the aqueous cleavage of the Si-N bond of SiF3-N(SiH3)2 (a cluster model of silicon nitride) by HF2⁻ (6 further explicit waters, etchant at 1 mol/L, associative path) was studied in ωB97M-V/SMD//B3LYP-D4 (remark: this method missed its lab check), where its ΔG(separated reactants → reactant complex) at 25 °C equals 29.8 kJ mol⁻¹, its ΔG for forming the first intermediate, an adduct, from the separate reactants at 25 °C equals -23.0 kJ mol⁻¹, its Gibbs free energy of TS2 (Si–F bond formation with H transfer) relative to the separated reactants at 25 °C equals 7.0 kJ mol⁻¹, its ΔG of the second intermediate vs. separated reactants (adduct, 25 °C) equals -27.0 kJ mol⁻¹, its ΔG(separated reactants → TS3) at 25 °C with 2 H transfers in TS3 equals -10.4 kJ mol⁻¹ and its free energy of adduct intermediate IM3 with respect to the isolated reactants at 25 °C equals -68.0 kJ mol⁻¹.
Within ωB97M-V/C-PCM//B3LYP-D4, the aqueous oxidation of the Si-H bond of Si(CH3)3-H (a cluster model of hydrogen-rich SiC or SiCO) by peracetic acid (3 extra explicit waters, c(etchant) = 1 mol/L, oxidation in one step) (remark: this method missed its lab check) is found to have a ΔG(separated reactants → reactant complex) at 25 °C of 34.0 kJ mol⁻¹ and a Gibbs free energy change from the separated reactants to the product complex at 25 °C of -420.8 kJ mol⁻¹.
Within LC-ωPBE-D3(BJ)/SMD//B3LYP-D4, the aqueous cleavage of the Si-H bond of Si(SiH3)2(OH)-H (a cluster model of silicon) by water (helped by NH3) (3 further explicit waters, etchant at 1 mol/L, associative path) (remark: this method missed its lab check) is found to have a ΔG(separated reactants → reactant complex) at 25 °C of 16.1 kJ mol⁻¹, a first transition-state free energy with respect to infinitely separated reactants (silicon–oxygen bond formation and hydrogen transfer, 25 °C) of 43.7 kJ mol⁻¹, a ΔG for forming the first intermediate, an adduct, from the separate reactants at 25 °C of 40.6 kJ mol⁻¹, a ΔG(separated reactants → Int2) at 25 °C, with the bond cleaved and a new substituent on the central atom of 63.3 kJ mol⁻¹ and a Gibbs free energy change from the separated reactants to the product complex at 25 °C of -47.9 kJ mol⁻¹.
water-induced Si–H scission in SiH₂(OH)-H under aqueous conditions (3 additional explicit water molecules, pure water, associative mechanism) was studied in PBE0-D3(BJ)/SMD//B3LYP-D4 (remark: this method missed its lab check), where its ΔG(separated reactants → reactant complex) at 25 °C equals 7.0 kJ mol⁻¹, its ΔG(INT) vs. separated reactants (adduct, 25 °C) equals 85.8 kJ mol⁻¹, its ΔG(separated reactants → TS2) for Si–H bond cleavage with transfer of H at 25 °C equals 94.5 kJ mol⁻¹ and its Gibbs free energy change from the separated reactants to the product complex at 25 °C equals -68.3 kJ mol⁻¹.
Within r²SCAN-D4/SMD//B3LYP-D4, the oxidation by aqueous H₂SO₅ of the Si-Si bond at a (100)-like SiHF-Si edge site of the H-terminated Si10 cage model of silicon (nonconcerted oxidation, 3 additional explicit H₂O, 1 M preformed etchant complex) (remark: this method missed its lab check) is found to have a ΔG(separated reactants → reactant complex) at 25 °C of 33.7 kJ mol⁻¹, a first transition-state free energy with respect to infinitely separated reactants (silicon–oxygen bond formation and hydrogen transfer, 25 °C) of 82.8 kJ mol⁻¹, a ΔG(INT) vs. separated reactants (adduct, 25 °C) of 73.7 kJ mol⁻¹, a G(TS2) − G(separated reactants) for Si–O bond making, Si–Si and O–O bond breaking and H transfer at 25 °C of 70.3 kJ mol⁻¹ and a Gibbs free energy change from the separated reactants to the product complex at 25 °C of -459.0 kJ mol⁻¹.
Si–N bond cleavage in Si(OH)₂F-NHSiH₃ (a silicon nitride cluster model) by OH⁻ with N(CH₃)₄⁺ in aqueous solution (microsolvated by 3 additional H2O, c(preassociated etchant) = 1 mol/L, associative path) was studied in r²SCAN-D4/SMD//B3LYP-D4 (remark: this method missed its lab check), where its ΔG(separated reactants → reactant complex) at 25 °C equals -38.1 kJ mol⁻¹, its G_rel of the 1st TS (Si–O formation with 2-fold H transfer, 25 °C, separated reactants as reference) equals 20.2 kJ mol⁻¹, its ΔG for forming the first intermediate, an adduct, from the separate reactants at 25 °C equals -22.7 kJ mol⁻¹, its relative Gibbs energy of TS2 (hydrogen transfer, 25 °C, separated reactants as zero) equals 1.4 kJ mol⁻¹, its ΔG of the second intermediate vs. separated reactants (adduct, 25 °C) equals -3.0 kJ mol⁻¹ and its free energy of adduct intermediate IM3 with respect to the isolated reactants at 25 °C equals -8.5 kJ mol⁻¹.
Within r²SCAN-D4/SMD//B3LYP-D4, the oxidative attack of aqueous H₂O₂, together with NH₃, on the Ge–Si bond of the SiGe model cluster Ge(SiH₃)₃-SiH₃ (nonconcerted oxidation, 3 additional explicit H₂O, 1 M preformed etchant complex) (remark: this method missed its lab check) is found to have a ΔG(separated reactants → reactant complex) at 25 °C of 29.8 kJ mol⁻¹, a Gibbs free energy of the first transition state (Si-O bond formation) relative to the separated reactants at 25 °C of 57.4 kJ mol⁻¹, a ΔG(IM1) vs. separated reactants (bond intact, 25 °C) of 48.5 kJ mol⁻¹, a free energy of the second transition state (Ge–Si bond breaking) relative to the isolated reactants at 25 °C of 53.3 kJ mol⁻¹, a ΔG(separated reactants → intermediate 2) at 25 °C (bond cleavage with no replacement) of 36.4 kJ mol⁻¹ and a relative free energy of the third TS with respect to the separated reactants, Ge-O forms and O-O breaks, 25 °C of 40.2 kJ mol⁻¹.
Within LC-ωPBE-D3(BJ)/SMD//B3LYP-D4, the aqueous cleavage of the Si-O bond of Si(OH)2-O in the ring Si(OH)2O(SiH2O)3 (a cluster model of SiO2) by HF with H3PO4 (3 further explicit waters, etchant at 1 mol/L, its parts already together, associative path) (remark: this method missed its lab check) is found to have a ΔG(separated reactants → reactant complex) at 25 °C of 16.5 kJ mol⁻¹, a first transition-state free energy with respect to infinitely separated reactants (silicon–fluorine bond formation and hydrogen transfer, 25 °C) of 58.0 kJ mol⁻¹, a ΔG(INT) vs. separated reactants (adduct, 25 °C) of 42.9 kJ mol⁻¹ and a Gibbs free energy change from the separated reactants to the product complex at 25 °C of 17.4 kJ mol⁻¹.
Within LC-ωPBE-D3(BJ)/SMD//B3LYP-D4, the aqueous oxidation of the Ge-Si bond of GeH2-Si on an edge of a ten-atom cage cut from silicon and capped with H, as on a (100) face, with Si elsewhere (a cluster model of SiGe) by H2O2 (stepwise oxidative pathway, 1 M etchant, 3 added explicit waters) (remark: this method missed its lab check) is found to have a ΔG(separated reactants → reactant complex) at 25 °C of 25.5 kJ mol⁻¹, a Gibbs energy change on forming the intermediate (bond not yet broken) from the isolated reactants at 25 °C of 109.5 kJ mol⁻¹, a Gibbs energy of the second transition state relative to the separated reactants (Ge-O forms, Ge-Si breaks, O-O breaks and H transfer, 25 °C) of 157.5 kJ/mol and a Gibbs free energy change from the separated reactants to the product complex at 25 °C of -367.4 kJ mol⁻¹.
Within ωB97M-V/SMD//B3LYP-D4, HBr attack on a Ga(OH)₂(H₂O)-NHGa(OH)₂(H₂O) cluster representing GaN with Ga–N bond rupture in aqueous medium (3 more waters included explicitly, 1 mol dm⁻³ etchant with its components already associated, metal first takes up the new ligand) (remark: this method missed its lab check; includes the metal's uptake of water; the metal may hold too few waters; forms with a further bridge, which can be much lower, were left out) is found to have a ΔG(separated reactants → reactant complex) at 25 °C of -35.3 kJ mol⁻¹ and a Gibbs free energy of the first transition state (Ga-Br bond formation) relative to the separated reactants at 25 °C of -26.0 kJ mol⁻¹.
Within LC-ωPBE-D3(BJ)/SMD//B3LYP-D4, Ge-Ge scission by HF₂⁻(aq) (Ge model cluster: Ge(GeH₃)(OH)₂-GeH₃) (4 additional explicit H₂O, etchant at 1 mol L⁻¹, associative reaction path) (remark: this method missed its lab check) is found to have a ΔG(separated reactants → reactant complex) at 25 °C of 19.5 kJ mol⁻¹, a Gibbs free energy of the first transition state (Ge-F bond formation) relative to the separated reactants at 25 °C of 64.1 kJ mol⁻¹, a ΔG for forming the first intermediate, an adduct, from the separate reactants at 25 °C of 38.8 kJ mol⁻¹, a ΔG(TS2) vs. separated reactants (Ge-Ge breaks, H transfer, 25 °C) of 128.1 kJ mol⁻¹, a ΔG(separated reactants → Int2) at 25 °C, with the bond cleaved and a new substituent on the central atom of 126.1 kJ mol⁻¹ and a ΔG‡ for H transfer via TS3 measured from the separated reactants at 25 °C of 128.7 kJ mol⁻¹.
Within r²SCAN-D4/SMD//B3LYP-D4, the aqueous cleavage of the Si-O bond of Si(OH)3-OH by water (helped by H3PO4) (3 further explicit waters, etchant at 1 mol/L, associative path) (remark: this method missed its lab check) is found to have a ΔG(separated reactants → reactant complex) at 25 °C of 4.5 kJ mol⁻¹.
the aqueous cleavage of the Si-Si bond of SiH2F-SiH3 (a cluster model of silicon) by HF2⁻ with NH4⁺ (3 further explicit waters, etchant at 1 mol/L, its parts already together, associative path) was studied in ωB97M-V/SMD//B3LYP-D4 (remark: this method missed its lab check), where its ΔG(separated reactants → reactant complex) at 25 °C equals 16.9 kJ mol⁻¹, its G_rel of the 1st TS (Si–F formation with 2-fold H transfer, 25 °C, separated reactants as reference) equals 31.2 kJ mol⁻¹, its ΔG for forming the first intermediate, an adduct, from the separate reactants at 25 °C equals 12.0 kJ mol⁻¹, its Gibbs energy change from the separated reactants to transition state 2 (Si–Si bond scission) at 25 °C equals 72.7 kJ mol⁻¹, its ΔG(separated reactants → Int2) at 25 °C, with the bond cleaved and a new substituent on the central atom equals 65.9 kJ mol⁻¹ and its Gibbs free energy of the third transition state (Si–O bond formation with 3 H transfers) relative to the separated reactants at 25 °C equals 66.1 kJ mol⁻¹.
Within ωB97M-V/C-PCM//B3LYP-D4, the aqueous cleavage of the Si-H bond of Si(OSiH3)2(SiH3)-H (a cluster model of silicon's native oxide) by HF with H3O⁺ (3 further explicit waters, etchant at 1 mol/L, its parts already together, associative path) (remark: this method missed its lab check) is found to have a ΔG(separated reactants → reactant complex) at 25 °C of 43.7 kJ mol⁻¹, a G_rel of the 1st TS (Si–F formation with 2-fold H transfer, 25 °C, separated reactants as reference) of 79.8 kJ mol⁻¹, a ΔG(INT) vs. separated reactants (adduct, 25 °C) of 77.7 kJ mol⁻¹, a ΔG(separated reactants → TS2) for Si–H bond cleavage with transfer of H at 25 °C of 95.7 kJ mol⁻¹ and a Gibbs free energy change from the separated reactants to the product complex at 25 °C of -83.3 kJ mol⁻¹.
Within LC-ωPBE-D3(BJ)/SMD//B3LYP-D4, the Si(OH)₂F-OSi(OH)₃ + HF₂⁻ + NH₄⁺ reaction (aqueous, Si-O cleavage, SiO₂ cluster model) (microsolvated by 3 additional H2O, c(preassociated etchant) = 1 mol/L, associative path) (remark: this method missed its lab check) is found to have a ΔG(separated reactants → reactant complex) at 25 °C of 7.4 kJ mol⁻¹.
Within r²SCAN-D4/SMD//B3LYP-D4, H₃PO₄-mediated hydrolytic Ge–Ge scission of Ge(GeH₃)₃-GeH₃, a cluster model for germanium, in water (3 more waters included explicitly, 1 mol dm⁻³ etchant, proceeds directly with no adduct) (remark: this method missed its lab check) is found to have a ΔG(separated reactants → reactant complex) at 25 °C of 26.9 kJ mol⁻¹, a ΔG(TS1) vs. separated reactants (Ge-O forms, Ge-Ge breaks, 25 °C) of 182.2 kJ mol⁻¹ and a Gibbs free energy of the intermediate (bond cleaved, new group on the central atom) relative to the separated reactants at 25 °C of 165.1 kJ mol⁻¹.
aqueous H₂O₂/NH₃ oxidation of the edge SiF₂-Si bond on an H-terminated Si10 cage representing Si(100) (nonconcerted oxidation, 3 additional explicit H₂O, 1 M preformed etchant complex) was studied in PBE0-D3(BJ)/SMD//B3LYP-D4 (remark: this method missed its lab check), where its ΔG(separated reactants → reactant complex) at 25 °C equals 40.3 kJ mol⁻¹, its G_rel of the 1st TS (Si–O formation with 2-fold H transfer, 25 °C, separated reactants as reference) equals 31.5 kJ mol⁻¹, its ΔG(INT) vs. separated reactants (adduct, 25 °C) equals -2.0 kJ mol⁻¹, its TS2 free energy at 25 °C referenced to infinitely separated reactants (Si-O bond making, Si-Si and O-O bond breaking) equals 0.3 kJ mol⁻¹ and its Gibbs free energy change from the separated reactants to the product complex at 25 °C equals -507.0 kJ mol⁻¹.
the reaction of the F⁻ anion with the silicon nitride model compound SiF₃-NHSi(OH)₃ to break the Si–N bond under aqueous conditions (3 additional explicit H₂O, etchant at 1 mol L⁻¹, associative reaction path) was studied in r²SCAN-D4/SMD//B3LYP-D4 (remark: this method missed its lab check), where its ΔG(separated reactants → reactant complex) at 25 °C equals 0.8 kJ mol⁻¹, its Gibbs free energy of the first transition state (Si-F bond formation) relative to the separated reactants at 25 °C equals 7.6 kJ mol⁻¹, its ΔG for forming the first intermediate, an adduct, from the separate reactants at 25 °C equals -40.3 kJ mol⁻¹, its ΔG of TS2 vs. separated reactants (Si–O formation, 25 °C) equals -4.0 kJ mol⁻¹, its ΔG of the second intermediate vs. separated reactants (adduct, 25 °C) equals -8.3 kJ mol⁻¹ and its ΔG(separated reactants → TS3) at 25 °C with 2 H transfers in TS3 equals -5.4 kJ mol⁻¹.
Within PBE0-D3(BJ)/SMD//B3LYP-D4, the aqueous cleavage of the Si-H bond of SiH(CH3)2-H (a cluster model of hydrogen-rich SiC or SiCO) by water (extra explicit H2O: 3, medium: pure water, mechanism: direct with no adduct) (remark: this method missed its lab check) is found to have a ΔG(separated reactants → reactant complex) at 25 °C of 19.4 kJ mol⁻¹, a free energy barrier measured from the isolated reactants at 25 °C for forming Si–O and breaking Si–H with 4 H transfers of 139.3 kJ mol⁻¹ and a Gibbs free energy change from the separated reactants to the product complex at 25 °C of -50.4 kJ mol⁻¹.
Within ωB97M-V/SMD//B3LYP-D4, NH₃-mediated aqueous Si–N bond hydrolysis in the Si(OSiH₃)(NH₂)₂-NHSiH₃ cluster model of SiO_xN_y (3 additional explicit H₂O, etchant at 1 mol L⁻¹, associative reaction path) (remark: this method missed its lab check) is found to have a ΔG(separated reactants → reactant complex) at 25 °C of 25.2 kJ mol⁻¹, a Gibbs free energy of the first transition state (Si-O bond formation) relative to the separated reactants at 25 °C of 50.3 kJ mol⁻¹, a ΔG for forming the first intermediate, an adduct, from the separate reactants at 25 °C of 47.6 kJ mol⁻¹, a ΔG of the second intermediate vs. separated reactants (adduct, 25 °C) of 47.2 kJ mol⁻¹, a free energy of adduct intermediate IM3 with respect to the isolated reactants at 25 °C of -4.4 kJ mol⁻¹ and a G_rel of the 4th TS (H transfer, 25 °C, zero at separated reactants) of 49.1 kJ mol⁻¹.
HF₂⁻-mediated Al–O bond scission in the Al₂O₃ model cluster AlF₂(H₂O)-OAl(OH)₂(H₂O) in water (pathway with the entering group first bound to the metal, at 1 M etchant with 3 more explicit waters) was studied in r²SCAN-D4/SMD//B3LYP-D4 (remark: this method missed its lab check; includes the metal's uptake of water; the metal may hold too few waters; forms with a further bridge, which can be much lower, were left out), where its ΔG(separated reactants → reactant complex) at 25 °C equals -44.6 kJ mol⁻¹ and its G_rel of the 1st TS (Al–F formation with 2-fold H transfer, 25 °C, separated reactants as reference) equals -20.6 kJ mol⁻¹.
the aqueous cleavage of the Si-Si bond of SiF3-SiH2SiH3 (a cluster model of silicon) by water (3 further explicit waters, in pure water, associative path) was studied in r²SCAN-D4/SMD//B3LYP-D4 (remark: this method missed its lab check), where its ΔG(separated reactants → reactant complex) at 25 °C equals 18.6 kJ mol⁻¹, its first transition-state free energy with respect to infinitely separated reactants (silicon–oxygen bond formation and hydrogen transfer, 25 °C) equals 44.9 kJ mol⁻¹, its ΔG(INT) vs. separated reactants (adduct, 25 °C) equals 1.4 kJ mol⁻¹, its ΔG(TS2) vs. separated reactants (Si–Si cleavage, 3 H transfers, 25 °C) equals 74.8 kJ mol⁻¹ and its Gibbs free energy change from the separated reactants to the product complex at 25 °C equals -89.9 kJ mol⁻¹.
the Ti-N bond-breaking reaction in wet etching of an oxidized titanium nitride surface (modeled as the cluster TiF₃-NHTi(OH)₃) by aqueous OH⁻ (3 additional explicit water molecules, 1 M etchant, hydrolysis) was studied in ωB97M-V/SMD//B3LYP-D4 (remark: this method missed its lab check; includes the metal's uptake of water; the metal may hold too few waters; forms with a further bridge, which can be much lower, were left out), where its ΔG(separated reactants → reactant complex) at 25 °C equals -147.5 kJ mol⁻¹ and its Gibbs free energy change from the separated reactants to the product complex at 25 °C equals -193.1 kJ mol⁻¹.
Within ωB97M-V/C-PCM//B3LYP-D4, HCl attack on a GaF₂(H₂O)-NHGa(OH)₂(H₂O) cluster representing GaN with Ga–N bond rupture in aqueous medium (3 more waters included explicitly, 1 mol dm⁻³ etchant with its components already associated, metal first takes up the new ligand) (remark: this method missed its lab check; includes the metal's uptake of water; the metal may hold too few waters; forms with a further bridge, which can be much lower, were left out) is found to have a ΔG(separated reactants → reactant complex) at 25 °C of -56.4 kJ mol⁻¹, a Gibbs free energy of the first transition state (Ga-Cl bond formation) relative to the separated reactants at 25 °C of -25.7 kJ mol⁻¹, an intermediate free energy referenced to the free reactants (bond not yet broken, entering group other than water bonded to the metal, 25 °C) of -46.7 kJ mol⁻¹, a Gibbs free energy ΔG at 25 °C of the second transition state, in which the Ga–N bond breaks and H is transferred, referenced to infinitely separated reactants of 1.1 kJ mol⁻¹ and a Gibbs free energy change from the separated reactants to the product complex at 25 °C of -66.0 kJ mol⁻¹.